Relaxed structures from a DFT study of Mn on Mo's site beside an adatom of H in free-standing monolayer 2H-MoTe2

They can include metastable forms and reference structures, such as a clean host or a free molecule. Learned potentials proposed many of the starting structures, and made any amorphous part.

A slab (HMnMo35Te72, net moment 2 μB), relaxed in r2SCAN+rVV10:
109
Lattice="21.2375 0 0 -10.6187 18.3922 0 0 0 20" pbc="T T F"
Te -7.051 14.293 8.145
Te 7.08 2.043 8.192
Te 10.621 2.048 8.182
Te 14.164 2.046 8.221
Te 3.55 2.057 8.194
Te 1.761 5.116 8.187
Te 5.298 5.121 8.199
Te 8.846 5.112 8.183
Te 12.392 5.112 8.195
Te 15.936 5.113 8.228
Te -3.543 8.181 8.196
Te 0.003 8.173 8.21
Te 3.538 8.175 8.184
Te 7.078 8.175 8.174
Te 10.616 8.176 8.181
Te 14.156 8.171 8.188
Te -5.307 11.238 8.176
Te -1.767 11.238 8.178
Te 1.767 11.24 8.17
Te 5.303 11.232 8.174
Te 8.843 11.243 8.177
Te 12.389 11.243 8.178
Te -3.533 14.305 8.183
Te 0.001 14.302 8.171
Te 3.531 14.301 8.184
Te 7.048 14.289 8.154
Te 10.614 14.317 8.193
Te -5.281 17.361 8.155
Te -1.76 17.371 8.175
Te 1.764 17.372 8.183
Te 5.279 17.355 8.174
Te 17.699 2.055 8.281
Te -1.766 5.114 8.258
Te -8.823 17.375 8.254
Te 8.817 17.367 8.269
Te -0.021 1.964 8.397
Mo 3.662 0.024 9.987
Mo 10.618 0.002 9.977
Mo 1.854 3.141 10.023
Mo 5.317 3.075 9.986
Mo 8.854 3.067 9.977
Mo 12.374 3.068 9.99
Mo 15.909 3.079 10.036
Mo 0.023 6.141 10.024
Mo 3.518 6.149 9.995
Mo 7.082 6.143 9.977
Mo 10.615 6.135 9.979
Mo 14.153 6.14 9.999
Mo -3.545 6.175 10.024
Mo -5.317 9.207 9.981
Mo -1.777 9.213 9.988
Mo 1.784 9.217 9.98
Mo 5.311 9.196 9.973
Mo 8.842 9.2 9.971
Mo 12.387 9.202 9.974
Mo -7.069 12.272 9.968
Mo -3.536 12.256 9.97
Mo 0.003 12.263 9.971
Mo 3.533 12.252 9.969
Mo 7.063 12.264 9.97
Mo 10.616 12.259 9.969
Mo -8.781 15.261 9.972
Mo -5.314 15.326 9.97
Mo -1.757 15.329 9.97
Mo 1.757 15.326 9.973
Mo 5.306 15.317 9.98
Mo 8.779 15.256 9.986
Mn 10.619 18.197 10.006
Mo -3.528 18.369 9.975
Mo 3.528 18.364 9.994
Mo 6.958 18.377 10.023
Mo 19.409 3.143 10.141
Te 0.096 1.87 11.686
Te -8.8 17.34 11.724
Te 8.821 17.329 11.746
Te 3.59 2.044 11.805
Te 7.089 2.037 11.766
Te 10.606 2.042 11.779
Te 14.114 2.029 11.793
Te 17.57 1.961 11.844
Te 1.789 5.135 11.843
Te 5.315 5.124 11.772
Te 8.845 5.112 11.771
Te 12.373 5.116 11.782
Te 15.909 5.138 11.813
Te -3.557 8.235 11.799
Te 0.019 8.225 11.783
Te 3.548 8.193 11.78
Te 7.081 8.181 11.772
Te 10.613 8.183 11.767
Te 14.146 8.192 11.78
Te 5.304 11.235 11.766
Te 8.844 11.243 11.761
Te 12.389 11.248 11.761
Te -5.311 11.253 11.769
Te -1.767 11.258 11.775
Te 1.771 11.254 11.775
Te -7.047 14.288 11.794
Te -3.532 14.305 11.756
Te -0.003 14.302 11.77
Te 3.524 14.291 11.762
Te 7.043 14.273 11.801
Te 10.623 14.303 11.756
Te -5.27 17.349 11.8
Te 5.249 17.315 11.822
Te -1.761 17.365 11.773
Te 1.747 17.358 11.78
H -1.813 3.193 11.851
Te -1.765 5.306 11.855

A slab (HMnMo35Te72, net moment 2 μB), relaxed in r2SCAN+rVV10:
109
Lattice="21.2375 0 0 -10.6187 18.3922 0 0 0 20" pbc="T T F"
Te -5.29 17.35 8.147
Te 3.522 2.041 8.193
Te 7.071 2.04 8.177
Te 10.615 2.046 8.189
Te 14.153 2.033 8.229
Te -1.777 5.137 8.176
Te 1.762 5.14 8.154
Te 5.298 5.111 8.177
Te 8.84 5.109 8.18
Te 12.382 5.103 8.195
Te 15.923 5.102 8.222
Te -3.549 8.175 8.182
Te -0.007 8.179 8.185
Te 3.537 8.18 8.173
Te 7.072 8.174 8.173
Te 10.609 8.175 8.183
Te 14.149 8.169 8.181
Te -5.311 11.228 8.175
Te -1.773 11.237 8.17
Te 1.762 11.238 8.168
Te 5.302 11.238 8.184
Te 8.827 11.243 8.197
Te 12.383 11.24 8.19
Te -7.058 14.282 8.151
Te -3.54 14.297 8.181
Te -0.003 14.3 8.177
Te 3.536 14.301 8.209
Te 7.056 14.305 8.182
Te 10.606 14.295 8.202
Te -1.772 17.368 8.174
Te 1.757 17.368 8.194
Te 17.681 2.036 8.28
Te -0.018 2.064 8.275
Te -8.839 17.343 8.251
Te 5.303 17.363 8.261
Te 8.901 17.426 8.399
Mo 10.6 -0.002 9.981
Mn 0.17 0.085 10.008
Mo 5.305 3.068 9.969
Mo 8.838 3.062 9.973
Mo 12.373 3.064 9.999
Mo 15.902 3.073 10.037
Mo -1.827 3.171 10.025
Mo 1.792 3.159 9.988
Mo 0.002 6.133 9.981
Mo 3.522 6.141 9.97
Mo 7.067 6.134 9.97
Mo 10.607 6.13 9.978
Mo 14.142 6.141 9.99
Mo -3.526 6.153 9.995
Mo -1.782 9.205 9.973
Mo 1.769 9.204 9.968
Mo 5.304 9.191 9.972
Mo 8.832 9.188 9.976
Mo 12.385 9.191 9.976
Mo 15.92 9.192 9.977
Mo -3.539 12.247 9.969
Mo 3.521 12.237 9.979
Mo 10.609 12.247 9.986
Mo -7.061 12.263 9.975
Mo -0.005 12.255 9.97
Mo 7.046 12.271 9.994
Mo 8.802 15.215 10.024
Mo 12.439 15.211 9.987
Mo -5.316 15.326 9.97
Mo -1.768 15.324 9.969
Mo 1.746 15.323 9.987
Mo 5.306 15.297 10.024
Mo -6.993 18.368 9.973
Mo -3.548 18.377 9.967
Mo 3.492 18.373 10.024
Mo 17.598 0.016 10.142
Te 0.018 2.08 11.744
Te -8.797 17.34 11.729
Te 9.039 17.371 11.687
Te 3.54 2.04 11.758
Te 7.067 2.038 11.761
Te 10.591 2.043 11.778
Te 14.117 2.043 11.813
Te 5.299 5.111 11.761
Te 8.832 5.109 11.766
Te 12.369 5.118 11.783
Te -1.758 5.185 11.823
Te 1.774 5.153 11.803
Te 15.912 5.153 11.793
Te -3.546 8.198 11.78
Te -0.002 8.192 11.761
Te 3.534 8.179 11.765
Te 7.069 8.168 11.771
Te 10.608 8.176 11.769
Te 14.147 8.185 11.779
Te -5.306 11.233 11.77
Te -1.774 11.241 11.77
Te 1.752 11.229 11.774
Te 5.291 11.221 11.778
Te 8.833 11.228 11.772
Te 12.393 11.234 11.766
Te -7.042 14.278 11.804
Te -3.54 14.296 11.756
Te -0.02 14.291 11.773
Te 3.498 14.261 11.783
Te 7.054 14.27 11.848
Te 10.638 14.265 11.797
Te -5.282 17.349 11.792
Te -1.787 17.363 11.768
Te 1.704 17.353 11.799
Te 17.697 2.197 11.85
Te 5.137 17.267 11.853
H 6.938 18.377 11.853

A slab (HMnMo35Te72, net moment 4 μB), relaxed in r2SCAN+rVV10:
109
Lattice="21.2375 0 0 -10.6187 18.3922 0 0 0 20" pbc="T T F"
Te -7.056 14.299 8.139
Te 7.043 14.295 8.138
Te 5.246 17.335 8.086
Te -5.28 17.366 8.142
Te 14.178 2.04 8.191
Te 3.538 2.058 8.195
Te 7.083 2.051 8.176
Te 10.627 2.054 8.164
Te 1.759 5.147 8.186
Te 5.297 5.124 8.191
Te 8.85 5.116 8.168
Te 12.406 5.111 8.19
Te 15.952 5.104 8.216
Te -1.754 5.173 8.199
Te -3.543 8.183 8.202
Te 0.01 8.193 8.205
Te 3.543 8.185 8.173
Te 7.081 8.178 8.162
Te 10.621 8.177 8.164
Te 14.161 8.171 8.169
Te -5.305 11.242 8.158
Te -1.767 11.245 8.164
Te 1.766 11.248 8.158
Te 5.303 11.234 8.154
Te 8.842 11.246 8.164
Te 12.394 11.24 8.161
Te -3.531 14.306 8.165
Te -0.002 14.307 8.153
Te 3.529 14.298 8.168
Te 10.618 14.304 8.158
Te -8.806 17.363 8.185
Te -1.762 17.376 8.159
Te 1.766 17.379 8.179
Te 17.765 2.034 8.331
Te 8.85 17.379 8.285
Te -0.021 2.024 8.375
Mo 10.624 12.261 9.95
Mo 10.61 0.014 9.961
Mo 5.322 3.074 9.974
Mo 8.861 3.073 9.962
Mo 12.392 3.052 9.974
Mo 15.895 3.075 10.017
Mo 1.846 3.174 10.017
Mo 7.084 6.145 9.965
Mo 10.619 6.138 9.964
Mo 14.177 6.148 9.986
Mo -3.519 6.153 10.023
Mo 0 6.162 10.026
Mo 3.521 6.165 9.989
Mo -1.768 9.228 9.981
Mo 1.792 9.229 9.972
Mo 5.315 9.203 9.961
Mo 8.847 9.2 9.955
Mo 12.394 9.196 9.959
Mo 15.909 9.216 9.97
Mo -7.065 12.27 9.951
Mo -3.535 12.26 9.957
Mo -0.001 12.272 9.959
Mo 3.535 12.25 9.954
Mo 7.051 12.268 9.952
Mo 8.799 15.227 9.959
Mo -8.809 15.267 9.952
Mo -5.304 15.332 9.954
Mo -1.757 15.332 9.954
Mo 1.755 15.32 9.956
Mo 5.293 15.344 9.959
Mn -10.492 18.247 9.974
Mo 6.876 18.247 9.988
Mo -6.983 18.387 9.971
Mo -3.529 18.381 9.96
Mo 3.56 18.37 9.975
Mo -1.756 3.287 10.124
Te 0.091 1.919 11.685
Te 8.844 11.249 11.738
Te 12.391 11.248 11.743
Te -3.532 14.31 11.743
Te 3.526 14.293 11.742
Te 10.622 14.295 11.747
Te -8.792 17.332 11.749
Te 1.753 17.366 11.748
Te 8.855 17.351 11.663
Te 3.582 2.039 11.78
Te 7.095 2.043 11.754
Te 10.615 2.047 11.766
Te 14.135 2.023 11.787
Te 17.659 1.952 11.752
Te 5.318 5.124 11.76
Te 8.851 5.116 11.758
Te 12.386 5.113 11.757
Te 15.918 5.121 11.803
Te 1.791 5.162 11.838
Te -3.565 8.247 11.779
Te 3.557 8.207 11.774
Te 7.087 8.185 11.757
Te 10.617 8.185 11.753
Te 14.147 8.193 11.772
Te 0.03 8.256 11.781
Te 5.306 11.242 11.756
Te -5.313 11.262 11.758
Te -1.768 11.272 11.767
Te 1.772 11.269 11.764
Te -7.056 14.297 11.764
Te -0.004 14.311 11.759
Te 7.043 14.286 11.774
Te -5.27 17.353 11.78
Te -1.763 17.37 11.757
H -1.681 3.392 11.854
Te -1.761 5.393 11.914
Te 5.228 17.303 11.861

A slab (HMnMo35Te72, charge +1, net moment 1 μB), relaxed in r2SCAN+rVV10:
109
Lattice="21.2375 0 0 -10.6187 18.3922 0 0 0 20" pbc="T T F"
Te 7.102 2.046 7.508
Te 10.63 2.046 7.527
Te 0.012 2.134 7.475
Te 3.567 2.059 7.493
Te -1.783 5.123 7.523
Te 5.324 5.127 7.508
Te 8.86 5.115 7.527
Te 12.392 5.108 7.539
Te 15.923 5.098 7.549
Te 1.784 5.161 7.483
Te -3.548 8.172 7.536
Te -0.003 8.184 7.528
Te 3.547 8.191 7.523
Te 7.087 8.182 7.527
Te 10.62 8.177 7.539
Te 14.154 8.171 7.54
Te -5.315 11.233 7.536
Te -1.77 11.239 7.532
Te 1.773 11.247 7.533
Te 5.31 11.243 7.543
Te 12.377 11.24 7.549
Te -7.074 14.286 7.523
Te -3.533 14.297 7.528
Te 0.008 14.303 7.533
Te -8.765 17.335 7.475
Te -5.257 17.356 7.483
Te -1.751 17.368 7.523
Te 1.773 17.369 7.543
Te 14.161 2.037 7.566
Te 17.679 2.005 7.577
Te 8.844 11.244 7.566
Te 3.555 14.313 7.579
Te 7.073 14.307 7.577
Te 10.576 14.307 7.577
Te 5.309 17.364 7.577
Te 8.923 17.412 7.85
Mn 0.335 0.193 9.186
Mo 7.088 -0.001 9.307
Mo 10.619 0.006 9.328
Mo 1.798 3.132 9.276
Mo 5.328 3.076 9.293
Mo 8.856 3.065 9.317
Mo 12.381 3.068 9.34
Mo 19.433 3.095 9.331
Mo 0.009 6.126 9.313
Mo 3.544 6.138 9.307
Mo 7.083 6.136 9.317
Mo 10.623 6.133 9.331
Mo 14.157 6.131 9.339
Mo 17.695 6.13 9.336
Mo -1.775 9.195 9.327
Mo 1.771 9.2 9.322
Mo 5.316 9.193 9.329
Mo 8.848 9.188 9.34
Mo 12.388 9.194 9.339
Mo 15.924 9.193 9.335
Mo 3.538 12.246 9.345
Mo -3.543 12.257 9.327
Mo 0 12.261 9.33
Mo 14.156 12.259 9.336
Mo -5.309 15.337 9.313
Mo -1.766 15.326 9.322
Mo 1.756 15.332 9.345
Mo 12.397 15.282 9.332
Mo -7.007 18.382 9.276
Mo 15.931 3.068 9.363
Mo 7.059 12.254 9.361
Mo 10.623 12.261 9.363
Mo 5.324 15.335 9.391
Mo 3.524 18.378 9.361
Mo 17.57 0.017 9.453
Mo 8.799 15.206 9.454
Te 0.028 2.042 11.048
Te -8.836 17.395 11.048
Te 3.551 2.05 11.067
Te 7.08 2.047 11.102
Te 10.608 2.047 11.129
Te 14.139 2.05 11.144
Te -1.757 5.129 11.129
Te 1.784 5.123 11.114
Te 5.314 5.107 11.103
Te 8.847 5.107 11.116
Te 12.383 5.113 11.134
Te 15.923 5.125 11.143
Te -3.54 8.177 11.129
Te 0.002 8.171 11.112
Te 3.54 8.168 11.115
Te 7.077 8.162 11.129
Te 10.62 8.167 11.134
Te 14.158 8.173 11.135
Te -5.307 11.238 11.129
Te -1.773 11.238 11.123
Te 1.758 11.229 11.132
Te 5.291 11.209 11.146
Te 8.846 11.219 11.145
Te 12.4 11.226 11.143
Te -7.056 14.305 11.13
Te -3.541 14.308 11.112
Te -0.014 14.3 11.131
Te 3.513 14.289 11.143
Te -5.29 17.375 11.114
Te -1.775 17.373 11.115
Te 1.735 17.369 11.145
Te 17.695 2.09 11.187
Te 7.018 14.225 11.221
Te 10.657 14.278 11.187
Te 5.21 17.357 11.22
Te 8.738 17.306 11.267
H 7.755 16.741 12.525

A slab (HMnMo35Te72, charge +1, net moment 3 μB), relaxed in r2SCAN+rVV10:
109
Lattice="21.2375 0 0 -10.6187 18.3922 0 0 0 20" pbc="T T F"
Te -8.708 17.301 7.425
Te 7.11 2.048 7.521
Te 10.63 2.047 7.549
Te -0.011 2.133 7.513
Te 3.575 2.055 7.493
Te -1.79 5.142 7.512
Te 5.323 5.128 7.528
Te 8.86 5.119 7.542
Te 1.781 5.153 7.498
Te 3.549 8.192 7.538
Te 7.088 8.187 7.547
Te -1.765 11.237 7.549
Te -7.062 14.275 7.542
Te -3.521 14.291 7.541
Te -5.235 17.353 7.499
Te -1.741 17.364 7.537
Te 14.152 2.034 7.587
Te 17.668 2.012 7.61
Te 12.39 5.11 7.561
Te 15.92 5.101 7.578
Te -3.55 8.175 7.556
Te -0.001 8.179 7.554
Te 10.618 8.182 7.56
Te 14.151 8.176 7.557
Te -5.31 11.231 7.555
Te 1.777 11.246 7.554
Te 5.312 11.246 7.566
Te 12.376 11.242 7.566
Te 8.844 11.253 7.59
Te 0.015 14.3 7.555
Te 3.561 14.316 7.609
Te 7.076 14.32 7.61
Te 10.573 14.319 7.599
Te 1.775 17.368 7.568
Te 5.303 17.366 7.599
Te 8.948 17.453 7.937
Mn 0.49 0.159 9.166
Mo 7.105 0.002 9.321
Mo 10.617 0.005 9.35
Mo 1.816 3.121 9.283
Mo 5.328 3.066 9.304
Mo 8.855 3.072 9.334
Mo 19.398 3.156 9.344
Mo -0.004 6.106 9.328
Mo 3.537 6.141 9.323
Mo 7.085 6.139 9.334
Mo -1.777 9.198 9.346
Mo 1.78 9.198 9.342
Mo 5.314 9.192 9.349
Mo -3.535 12.256 9.345
Mo -8.829 15.295 9.34
Mo -5.293 15.33 9.325
Mo -1.762 15.324 9.341
Mo -7.008 18.377 9.276
Mo 12.379 3.068 9.363
Mo 15.911 3.066 9.389
Mo -3.527 6.132 9.356
Mo 10.619 6.136 9.35
Mo 14.152 6.142 9.36
Mo 8.847 9.193 9.361
Mo 12.388 9.199 9.358
Mo 15.921 9.193 9.354
Mo 3.538 12.244 9.37
Mo 0.002 12.257 9.351
Mo 7.057 12.26 9.387
Mo 10.629 12.269 9.383
Mo 14.16 12.252 9.354
Mo 1.757 15.332 9.37
Mo 5.325 15.347 9.424
Mo 3.52 18.379 9.391
Mo 17.525 0.018 9.497
Mo 8.803 15.209 9.489
Te 0.002 2.007 11.009
Te 3.555 2.039 11.078
Te 7.082 2.048 11.118
Te 10.602 2.05 11.148
Te 1.78 5.105 11.125
Te 5.311 5.103 11.112
Te 8.844 5.111 11.136
Te -3.54 8.18 11.149
Te 0.005 8.163 11.122
Te 3.54 8.163 11.137
Te 7.077 8.163 11.148
Te -5.302 11.238 11.148
Te -1.77 11.236 11.146
Te -7.047 14.305 11.137
Te -3.535 14.305 11.132
Te -8.801 17.384 11.082
Te -5.281 17.377 11.116
Te -1.772 17.37 11.136
Te 14.127 2.051 11.175
Te 17.686 2.11 11.21
Te -1.758 5.143 11.172
Te 12.379 5.117 11.154
Te 15.92 5.134 11.158
Te 10.619 8.171 11.153
Te 14.156 8.18 11.158
Te 1.759 11.225 11.154
Te 5.291 11.207 11.169
Te 8.849 11.225 11.165
Te 12.402 11.229 11.164
Te -0.014 14.296 11.153
Te 3.512 14.287 11.169
Te 10.67 14.287 11.206
Te 1.727 17.369 11.17
Te 7.018 14.227 11.251
Te 8.726 17.319 11.293
Te 5.188 17.357 11.271
H 7.781 16.747 12.575

A slab (HMnMo35Te72, charge +1, net moment 1 μB), relaxed in r2SCAN+rVV10:
109
Lattice="21.2375 0 0 -10.6187 18.3922 0 0 0 20" pbc="T T F"
Te -7.075 14.315 8.14
Te 7.098 2.046 8.181
Te 10.628 2.048 8.168
Te 14.163 2.042 8.189
Te 3.584 2.073 8.157
Te -1.757 5.102 8.237
Te 1.776 5.113 8.191
Te 5.315 5.128 8.187
Te 8.858 5.116 8.163
Te 12.398 5.113 8.183
Te 15.939 5.102 8.213
Te -3.542 8.165 8.201
Te 0.005 8.163 8.207
Te 3.544 8.176 8.171
Te 7.084 8.179 8.165
Te 10.622 8.178 8.168
Te 14.158 8.171 8.171
Te -5.315 11.24 8.172
Te -1.773 11.232 8.171
Te 1.765 11.235 8.169
Te 5.304 11.231 8.166
Te 8.845 11.239 8.162
Te 12.388 11.244 8.173
Te -3.547 14.311 8.183
Te -0.004 14.298 8.165
Te 3.528 14.296 8.169
Te 7.048 14.284 8.156
Te 10.609 14.305 8.171
Te 8.814 17.35 8.239
Te -5.297 17.378 8.153
Te -1.761 17.371 8.159
Te 1.766 17.369 8.176
Te 5.278 17.351 8.166
Te 0.02 2.003 8.347
Te 17.716 2.041 8.268
Te -8.878 17.428 8.289
Mo 10.615 0.003 9.965
Mo 3.648 0.077 9.98
Mo 1.909 3.112 10.011
Mo 5.33 3.076 9.974
Mo 8.87 3.078 9.964
Mo 12.39 3.062 9.975
Mo 15.903 3.061 10.014
Mo -3.533 6.133 10.019
Mo 0.014 6.122 10.02
Mo 7.099 6.143 9.965
Mo 10.619 6.136 9.966
Mo 14.163 6.142 9.986
Mo 3.535 6.155 9.986
Mo -1.772 9.205 9.984
Mo 1.789 9.204 9.975
Mo 5.312 9.194 9.965
Mo 8.85 9.204 9.961
Mo 12.394 9.197 9.965
Mo 15.911 9.2 9.975
Mo -7.079 12.287 9.962
Mo -3.541 12.253 9.965
Mo -0.006 12.257 9.965
Mo 3.536 12.255 9.963
Mo 7.072 12.255 9.963
Mo 10.607 12.261 9.963
Mo -5.338 15.344 9.964
Mo -1.76 15.336 9.962
Mo 1.762 15.318 9.964
Mo 5.296 15.314 9.972
Mo 8.801 15.26 9.98
Mo 12.413 15.265 9.968
Mo 6.997 18.342 10.008
Mn 10.509 18.313 10.003
Mo -3.523 18.372 9.965
Mo 3.534 18.383 9.981
Mo -1.786 3.121 10.111
Te 0.149 1.914 11.714
Te -3.545 14.313 11.744
Te -8.85 17.393 11.684
Te 7.109 2.042 11.753
Te 10.616 2.044 11.766
Te 14.119 2.03 11.791
Te 17.594 1.969 11.813
Te 3.628 2.064 11.82
H -1.701 3.171 11.839
Te 1.809 5.128 11.823
Te 5.334 5.129 11.761
Te 8.858 5.115 11.765
Te 12.38 5.114 11.766
Te 15.906 5.118 11.802
Te -3.559 8.216 11.784
Te 0.022 8.213 11.779
Te 3.556 8.191 11.779
Te 7.088 8.181 11.762
Te 10.618 8.181 11.758
Te 14.146 8.187 11.778
Te 1.769 11.249 11.765
Te 5.305 11.233 11.76
Te 8.845 11.236 11.761
Te 12.387 11.247 11.752
Te -5.32 11.254 11.761
Te -1.773 11.253 11.773
Te -7.069 14.309 11.788
Te -0.007 14.301 11.762
Te 3.521 14.289 11.762
Te 7.042 14.269 11.785
Te 10.617 14.292 11.768
Te 5.249 17.319 11.807
Te 8.811 17.318 11.758
Te -5.283 17.369 11.787
Te -1.762 17.367 11.767
Te 1.75 17.359 11.763
Te -1.76 5.281 11.86

A slab (HMnMo35Te72, charge +1, net moment 5 μB), relaxed in r2SCAN+rVV10:
109
Lattice="21.2375 0 0 -10.6187 18.3922 0 0 0 20" pbc="T T F"
Te 3.574 2.063 7.449
Te -0.012 2.205 7.427
Te -8.716 17.278 7.427
Te 7.11 2.046 7.499
Te 10.633 2.045 7.526
Te 5.327 5.134 7.499
Te 8.863 5.116 7.514
Te 12.392 5.106 7.539
Te -1.793 5.164 7.48
Te 1.791 5.178 7.467
Te -3.55 8.182 7.532
Te 0.001 8.193 7.526
Te 3.551 8.203 7.508
Te 7.088 8.185 7.526
Te 10.619 8.178 7.538
Te 14.154 8.171 7.528
Te -5.307 11.227 7.532
Te -1.763 11.243 7.521
Te 5.312 11.248 7.549
Te 1.777 11.254 7.533
Te -7.043 14.257 7.48
Te -3.523 14.295 7.526
Te 0.017 14.304 7.533
Te -5.238 17.354 7.467
Te -1.739 17.365 7.509
Te 1.778 17.368 7.549
Te 14.157 2.028 7.563
Te 17.678 2.004 7.587
Te 15.922 5.098 7.554
Te 8.835 11.246 7.563
Te 12.376 11.24 7.554
Te 3.565 14.319 7.592
Te 7.074 14.313 7.585
Te 10.575 14.307 7.586
Te 5.314 17.361 7.585
Te 8.992 17.453 7.976
Mn 0.532 0.307 9.106
Mo 3.622 0.006 9.239
Mo 1.816 3.133 9.239
Mo 10.615 0.004 9.327
Mo 5.318 3.07 9.272
Mo 8.858 3.073 9.309
Mo 12.385 3.063 9.339
Mo -1.83 3.174 9.306
Mo -3.527 6.138 9.329
Mo -0.003 6.12 9.297
Mo 7.09 6.134 9.309
Mo 10.618 6.13 9.326
Mo 14.155 6.142 9.335
Mo 3.546 6.156 9.295
Mo -1.775 9.207 9.321
Mo 1.782 9.203 9.318
Mo 5.311 9.19 9.327
Mo 8.846 9.194 9.339
Mo 12.396 9.187 9.335
Mo 15.917 9.19 9.33
Mo -7.066 12.268 9.329
Mo -3.533 12.251 9.321
Mo -0.002 12.26 9.329
Mo -8.785 15.219 9.306
Mo -5.32 15.329 9.297
Mo -1.757 15.334 9.318
Mo -3.514 18.384 9.295
Mo 15.915 3.061 9.364
Mo 3.538 12.248 9.351
Mo 7.06 12.255 9.371
Mo 10.609 12.253 9.364
Mo 1.758 15.331 9.351
Mo 5.332 15.34 9.412
Mo 3.525 18.378 9.371
Mo 17.532 0.01 9.483
Mo 8.775 15.177 9.483
Te 3.546 2.047 11.047
Te 0.006 2.05 10.993
Te -8.84 17.372 10.992
Te 7.076 2.047 11.084
Te 10.603 2.049 11.124
Te 1.785 5.115 11.087
Te 5.312 5.104 11.084
Te 8.846 5.107 11.114
Te 12.383 5.114 11.128
Te 15.924 5.131 11.131
Te -1.755 5.154 11.142
Te -3.539 8.184 11.123
Te 0.005 8.17 11.097
Te 3.539 8.168 11.117
Te 7.077 8.158 11.123
Te 10.621 8.166 11.128
Te 14.158 8.174 11.139
Te -5.301 11.235 11.124
Te -1.77 11.239 11.127
Te 1.757 11.228 11.132
Te 5.289 11.203 11.149
Te 12.406 11.225 11.131
Te -7.033 14.294 11.142
Te -3.54 14.311 11.096
Te -0.016 14.299 11.132
Te -5.296 17.38 11.087
Te -1.775 17.373 11.117
Te 1.728 17.37 11.149
Te 14.134 2.051 11.153
Te 17.701 2.115 11.179
Te 8.843 11.214 11.153
Te 3.511 14.288 11.152
Te 10.682 14.272 11.18
Te 7.009 14.21 11.254
Te 8.73 17.301 11.274
Te 5.192 17.357 11.255
H 7.792 16.759 12.573

A slab (HMnMo35Te72, charge +1, net moment 3 μB), relaxed in r2SCAN+rVV10:
109
Lattice="21.2375 0 0 -10.6187 18.3922 0 0 0 20" pbc="T T F"
Te -7.062 14.292 8.137
Te 7.059 14.302 8.145
Te 10.622 14.293 8.142
Te 5.241 17.334 8.079
Te 14.173 2.039 8.189
Te 3.546 2.055 8.166
Te 7.087 2.051 8.169
Te 10.625 2.052 8.162
Te 1.757 5.115 8.202
Te 5.304 5.114 8.185
Te 8.854 5.113 8.162
Te 12.405 5.108 8.187
Te 15.947 5.105 8.216
Te -1.766 5.175 8.193
Te -3.547 8.183 8.199
Te 0.01 8.183 8.203
Te 3.545 8.171 8.17
Te 7.084 8.171 8.157
Te 10.622 8.17 8.16
Te 14.159 8.168 8.166
Te -5.308 11.24 8.156
Te -1.768 11.241 8.163
Te 1.769 11.241 8.156
Te 5.311 11.23 8.153
Te 8.849 11.238 8.158
Te 12.394 11.229 8.154
Te -3.536 14.306 8.161
Te -0.003 14.304 8.152
Te 3.533 14.295 8.166
Te -8.82 17.363 8.195
Te -5.29 17.372 8.153
Te -1.765 17.375 8.154
Te 1.763 17.377 8.177
Te 17.752 2.037 8.326
Te 8.845 17.398 8.279
Te -0.05 2.034 8.357
Mo -7.075 12.264 9.949
Mo 7.069 12.266 9.949
Mo 10.629 12.26 9.947
Mo 12.413 15.274 9.95
Mo 3.598 0.019 9.968
Mo 10.605 0.012 9.959
Mo 1.853 3.097 10.011
Mo 5.314 3.059 9.971
Mo 8.859 3.074 9.961
Mo 12.389 3.051 9.974
Mo 15.889 3.073 10.018
Mo -0.006 6.147 10.024
Mo 3.529 6.143 9.985
Mo 7.089 6.137 9.962
Mo 10.618 6.134 9.963
Mo 14.172 6.147 9.987
Mo -3.523 6.155 10.024
Mo -1.771 9.222 9.98
Mo 1.795 9.217 9.969
Mo 5.319 9.194 9.958
Mo 8.85 9.195 9.953
Mo 12.391 9.192 9.957
Mo 15.904 9.215 9.969
Mo 3.541 12.247 9.951
Mo -3.54 12.261 9.955
Mo 0 12.267 9.956
Mo 8.84 15.241 9.956
Mo -5.314 15.328 9.951
Mo -1.764 15.332 9.952
Mo 1.757 15.319 9.954
Mo 5.3 15.347 9.956
Mo 6.867 18.247 9.986
Mn -10.498 18.283 9.975
Mo -3.528 18.389 9.957
Mo 3.559 18.369 9.974
Mo -1.772 3.291 10.122
Te 0.057 1.935 11.702
Te 8.85 11.242 11.739
Te 12.39 11.238 11.746
Te -3.537 14.31 11.743
Te 3.53 14.289 11.74
Te -8.805 17.332 11.734
Te 1.75 17.364 11.748
Te 8.85 17.368 11.666
Te 17.644 1.949 11.754
Te 3.587 2.036 11.801
Te 7.097 2.043 11.755
Te 10.612 2.044 11.766
Te 14.128 2.02 11.788
Te 1.791 5.126 11.814
Te 5.325 5.114 11.759
Te 8.854 5.113 11.761
Te 12.383 5.11 11.76
Te 15.913 5.122 11.805
Te -3.57 8.249 11.781
Te 0.032 8.247 11.778
Te 3.559 8.192 11.77
Te 7.089 8.179 11.757
Te 10.617 8.179 11.754
Te 14.145 8.191 11.774
Te 5.315 11.238 11.751
Te -5.316 11.261 11.757
Te -1.769 11.269 11.765
Te 1.776 11.261 11.76
Te -7.062 14.29 11.761
Te -0.005 14.308 11.755
Te 7.059 14.293 11.761
Te 10.627 14.284 11.758
Te -5.28 17.36 11.765
Te -1.767 17.368 11.757
H -1.757 3.417 11.857
Te -1.767 5.401 11.921
Te 5.223 17.301 11.864
